{"compound": "lone Nb atom on a substrate-free pristine 1T-PtSe2 single layer", "method": "HSE06+rVV10 on r2SCAN+rVV10 geometries", "remark": "the same calculation in r2SCAN+rVV10 missed its lab check; may not be converged", "energy at the top of the pass-through barrier, relative to the atom far from the sheet [eV]": -4.65}
{"compound": "single W adatom on 2% biaxially tensile-strained freestanding monolayer 2H-WSe2", "method": "rev-vdW-DF2", "remark": "the same atoms are lower as another defect; not checked against measurements", "binding energy of the free neutral atom to the sheet (positive if bound) [eV]": 3.11}
{"compound": "HfZrO4", "space_group": "Pc", "system": "vacancy of Hf next to interstitial H, polar orthorhombic phase, Hf and Zr in alternate (001) planes, charge -3, C1 symmetry, local vibrational mode: the highest of 2, mainly a stretch of O-H", "method": "PBEsol at r2SCAN's lattice", "harmonic wavenumber ν̃ [cm⁻¹]": 3586}
{"compound": "OH-terminated amorphous SiO2 (4.1 OH nm⁻²)", "system": "reaction O-[C3H9Si]* + HfCp2Cl2 → O-Hf(C5H5)2Cl* + [C3H9Si]Cl (HfCp2Cl2 = dichlorobis(cyclopentadienyl)hafnium) at a full inhibitor layer of (dimethylamino)trimethylsilane (bound by SiMe3(NMe2) + H* → SiC3H9* + C2H7N; 2.8 per nm²), 1.45 nm² supercell, gas pressure 10 Pa", "method": "transition-state theory on HSE06-D3(BJ)//r2SCAN+rVV10", "remark": "not checked against measurements; a higher saddle may lie on the way; one patch of a glass that a learned potential made; the slab has a lower form; with estimated vibrations", "Arrhenius Ea of the reaction from the adsorbed state at 250 °C [eV]": 2.83, "log k (base 10, k in s⁻¹) for the surface reaction from the adsorbed state at 250 °C": -16.7, "log10(k_−1/s⁻¹) for the reverse step at 250 °C": -5.9, "log10 of the reaction probability at 250 °C": -28.4}